reaction MoCp2Cl2* + H* → MoCp2Cl* + HCl* on Mo(110); harmonic transition-state theory on RPBE//rev-vdW-DF2 (remark: an adsorbate's ring lies on the surface, and has nearly left its metal; the barrier may be far too high, as the path may not begin at the reactant's lowest pose; the path's real top is probably higher; probably too high; only an estimate, as no saddle converged); log10 of the backward rate constant in site⁻¹ s⁻¹ at 300 °C and unit coverages -12.1
CoCl2(ad) → CoCl(ad) + Cl(ad) on Al/Co-terminated CoAl(110) precovered with 17.6 × 10¹⁴ Co atoms/cm², cell cross-section 0.91 nm^2; harmonic transition-state theory on RPBE//rev-vdW-DF2 (remark: may include the slab's own magnetism; an adsorbed state may be short-lived; the barrier may be too high, as the path starts above the reactants' lowest state); log10 of the backward rate constant in site⁻¹ s⁻¹ at 300 °C and unit coverages 7.8
SiHCl3(a) → SiHCl2(a) + Cl(a) on Si-terminated NiSi2(111) predosed to a coverage of 15.6 Ni atoms/nm², cell cross-section 1.15 nm^2; harmonic transition-state theory on rev-vdW-DF2 (remark: this method missed its lab check on clean surfaces' barriers; may be too fast, as any rise to the separated fragments isn't counted; a reactant or product has no intact minimum); log10 of the backward rate constant in site⁻¹ s⁻¹ at 300 °C and unit coverages 6.9
reaction of adsorbed Al(CH3)3F with adsorbed WF5 to form adsorbed Al(CH3)2F and W(CH3)F5 on W(110); harmonic transition-state theory on rev-vdW-DF2 (remark: this method missed its lab check on barriers; a bond is so stretched that an adsorbate may be little more than its pieces; a lower path, on which other bonds change too, may exist; the path's real top is probably higher; only an estimate, as no saddle converged; further bonds break past the saddle); log10 of the backward rate constant in site⁻¹ s⁻¹ at 300 °C and unit coverages 8.4
dissociation step N2(a) → 2 N(a) over Ru(10-15) with an adlayer of 8.9 NH per nm², cell cross-section 1.35 nm^2; harmonic transition-state theory on rev-vdW-DF2 (remark: this method missed its lab check on clean surfaces' barriers; the layer rearranges into a higher form than its reference, and a lower one may exist; the barrier may be too high, as the path starts above the reactants' lowest state); log10 of the backward rate constant in site⁻¹ s⁻¹ at 300 °C and unit coverages 3.7
the reaction HF* → F* + H* on Al-terminated Al3Ti(110) precovered with 15.0 F per nm², 1.4 nm² cell; harmonic transition-state theory on rev-vdW-DF2 (remark: this method missed its lab check on clean surfaces' barriers; the surface itself rearranges; the layer rearranges into a higher form than its reference, and a lower one may exist; an adsorbed state may be short-lived; the layer has a lower arrangement that the search missed; the barrier may be too high, as the path starts above the reactants' lowest state; counts from the reactant's rearranged layer; the top may be too high, as its layer is in a higher form than the reactant's; may include a further rebuilding of the surface; a lower path, on which other bonds change too, may exist; the saddle is mainly another motion than the bond's breaking); log10 of the backward rate constant in site⁻¹ s⁻¹ at 300 °C and unit coverages -15.5
bond scission step SiH3CH3* → SiH2CH3* + H* on the Ni/Si-terminated (111) facet of NiSi at an initial coverage of 6.9 Cl* per nm², cell cross-section 1.16 nm^2; harmonic transition-state theory on rev-vdW-DF2 (remark: this method missed its lab check on clean surfaces' barriers; the layer rearranges into a higher form than its reference, and a lower one may exist; the saddle has no imaginary mode on a rigid slab; the surface itself rearranges); log10 of the backward rate constant in site⁻¹ s⁻¹ at 300 °C and unit coverages 8.4
SiH3CH3* splitting into CH3* and SiH3* on the (112) facet of tetragonal WSi2, Si-terminated, with 18.5 W per nm² preadsorbed, cell cross-section 1.24 nm^2; harmonic transition-state theory on RPBE//rev-vdW-DF2 (remark: an adsorbed state may be short-lived; the layer is metastable; only an estimate, as no saddle converged; further bonds break past the saddle); log10 of the backward rate constant in site⁻¹ s⁻¹ at 300 °C and unit coverages 4.9
formation of Mo* and Br* from MoBr* on Si-terminated tetragonal MoSi2(112) precovered with 12.1 × 10¹⁴ O atoms/cm², cell cross-section 1.24 nm^2; harmonic transition-state theory on rev-vdW-DF2 (remark: this method missed its lab check on clean surfaces' barriers; the surface itself rearranges; the layer rearranges into a higher form than its reference, and a lower one may exist; an adsorbed atom has sunk below the surface; the layer has a lower arrangement that the search missed; may include a further rebuilding of the surface); log10 of the backward rate constant in site⁻¹ s⁻¹ at 300 °C and unit coverages 6.4
SiH3Cl* scission to SiH2Cl* + H* over Ni-terminated δ-phase Ni2Si (100) (lattice axes b < a < c) carrying 2.9 preadsorbed PF3 per nm², cell cross-section 1.05 nm^2; harmonic transition-state theory on rev-vdW-DF2 (remark: this method missed its lab check on clean surfaces' barriers; the layer rearranges into a higher form than its reference, and a lower one may exist); log10 of the backward rate constant in site⁻¹ s⁻¹ at 300 °C and unit coverages 9.9
SiHCl3* → SiHCl2* + Cl* on Ru/Si-terminated RuSi(110) (CsCl-type) with 7.2 Cl per nm² already adsorbed, cell cross-section 0.97 nm^2; harmonic transition-state theory on r²SCAN+rVV10//rev-vdW-DF2 (remark: the same calculation in rev-vdW-DF2 missed its lab check on clean surfaces' barriers; the layer rearranges into a higher form than its reference, and a lower one may exist; an adsorbed state may be short-lived; the surface itself rearranges; DFT didn't follow the whole path); log10 of the backward rate constant in site⁻¹ s⁻¹ at 300 °C and unit coverages 1.1
SiH3Cl(a) → SiH2Cl(a) + H(a) on Si-terminated CoSi2(111) predosed to a coverage of 5.4 Co atoms/nm², cell cross-section 1.12 nm^2; harmonic transition-state theory on rev-vdW-DF2 (remark: this method missed its lab check on clean surfaces' barriers; DFT didn't follow the whole path); log10 of the backward rate constant in site⁻¹ s⁻¹ at 300 °C and unit coverages 10.1; log10 of the reactive uptake coefficient per gas-surface collision at T = 300 °C 0.0
the reaction RhCp(CO)2* → Rh(CO)2* + (Cp)* on Rh(100); harmonic transition-state theory on RPBE//rev-vdW-DF2; log10 of the backward rate constant in site⁻¹ s⁻¹ at 300 °C and unit coverages 2.8; log10 of the reactive uptake coefficient per gas-surface collision at T = 300 °C 0.0
splitting of SiH3CH3* into co-products CH3* and SiH3* on the (111) face of platinum; harmonic transition-state theory on r²SCAN+rVV10//rev-vdW-DF2 (remark: the same calculation in rev-vdW-DF2 missed its lab check on barriers; it probably has a faster way to split; only an estimate, as no saddle converged; a reactant or product has no intact minimum); log10 of the backward rate constant in site⁻¹ s⁻¹ at 300 °C and unit coverages 1.1
SiH2I2(a) → SiHI2(a) + H(a) on Si-terminated TaSi2(10-12) predosed to a coverage of 7.9 Br atoms/nm², cell cross-section 1.53 nm^2; harmonic transition-state theory on optB88-vdW//rev-vdW-DF2 (remark: the same calculation in rev-vdW-DF2 missed its lab check on clean surfaces' barriers; the surface itself rearranges; the layer has a lower arrangement that the search missed; the layer rearranges into a higher form than its reference, and a lower one may exist; may include a further rebuilding of the surface; the barrier may be far too high, as the top wasn't joined to the reactant; no saddle, as the path falls straight to the products); log10 of the backward rate constant in site⁻¹ s⁻¹ at 300 °C and unit coverages -1.6
reaction Co(Cp)* + O* → Co(cyclo[CCHCHCHCH])* + OH* on Co(0001); harmonic transition-state theory on RPBE//rev-vdW-DF2 (remark: an adsorbate's ring lies on the surface, and has nearly left its metal); log10 of the backward rate constant in site⁻¹ s⁻¹ at 300 °C and unit coverages 8.9